Within HSE06 ΔSCF on r²SCAN geometries, an In atom (neighbours O at 2.11, 2.15, 2.21 and 2.37 Å; H at 1.73 Å; nearest metal Zn at 3.06 Å; 1.73 Å from the defect) at interstitial H (charge -1; as H on metal; nearest metals In at 1.7 Å, Ga at 2.4 Å, In at 2.6 Å, In at 3.1 Å and In at 3.2 Å) in amorphous InGaZnO4 (remark: not checked against measurements; a learned potential made the glass; usually not the lowest form at this charge; without the cell's charged background, about 0.2 eV higher per unit of positive charge) is found to have a core-level In 3d binding-energy shift (relative to its element's mean in the defect-free film) of -0.20 eV.